Computed values

the conversion of adsorbed BH₃ to adsorbed BH₂ plus adsorbed hydrogen on Ir(211) covered beforehand by 1.6 hfac per nm² (1.82 nm² cell, hfac: hexafluoroacetylacetonate) was studied in optB88-vdW//rev-vdW-DF2 (remark: the same calculation in rev-vdW-DF2 missed its lab check on clean surfaces' barriers; an adsorbed state may be short-lived; no saddle, as the path falls straight to the products; a reactant or product has no intact minimum; further bonds break past the saddle), where its maximum energy along the proposed path relative to the separately adsorbed products equals 0.23 eV.